First-principles data

crystal	case	functional	remark	core-level C 1s binding energy (from the vacuum level of the adsorbate-free surface, calibrated to one measured line) [eV]
clean amorphous InGaZnO$_4$ surface	C atom (bonded to 3 H and C) of intact adsorbed Pt(MeCp)Me3, adsorbed at an areal density of 0.86/nm²	r2SCAN ΔSCF on r2SCAN+rVV10 geometries	its lab check passed, but had no case like this; one small patch, and a learned potential made the glass	291.14